Simulation summary

| Crystal | Space group | Case | Method | Remark | Result |
|---|---|---|---|---|---|
| intermetallic PtAu₄ | I4/m, tetragonal | - | r2SCAN meta-GGA | - | DOS within ~0.2 eV of EF 0.308 states/eV per atom |
| intermetallic Nb₅Ni | - | (010)-cut slab, about 13 Å thick ({110} on the underlying cubic axes), with Ti for the outermost Nb | DFT (PBEsol) | - | average nearest-neighbour interatomic distance 2.643 angstrom; separation of the outermost nuclei along the surface normal 10.93 angstrom; substituent–host NN distance in the slab 2.679 angstrom |
| Cd2 S4 Se1 Zn3 | P1, triclinic | - | r2SCAN meta-GGA | - | directional harmonic mean hole mass ⟨1/mh*⟩⁻¹ 0.359 m_0; E_mix (ref. Cd₅S₄Se and Zn₅S₄Se, both I-4) 8.100 meV per atom |
| KAuCl₄ (potassium tetrachloroaurate) | P2₁/c, monoclinic | (0 0 1) surface, 12.0 Å film | r2SCAN meta-GGA | - | average nearest-neighbour interatomic distance 2.445 angstrom; slab thickness between the outermost nuclei 10.47 angstrom; shortest interatomic distance d_min 2.294 angstrom |
| intermetallic Zr₃PdZn₂ | P4/mmm, tetragonal | neutral zirconium on the zinc site, 24-atom cell, from the pure elements | r2SCAN meta-GGA | - | E_f 1.02 eV |
| intermetallic MgLa₃In₁₂ | P4/mmm, tetragonal | - | vdW-DF2 | - | DOS within ~0.4 eV of EF 0.477 states/eV per atom |
| lithium strontium chromium fluoride LiSrCrF₆ | P312, trigonal | neutral interstitial chromium, 27-atom cell | HSE06 hybrid DFT | doubtful | computed widest gap in the density of states around EF 1.297 eV |
| intermetallic HfCu₄Zn₄ | I4/mmm, tetragonal | (1 1 0) surface, 11.9 Å film | r²SCAN+SOC | doubtful: it includes the strain energy of another functional's geometry | γ_surf 1.31 J/m^2 |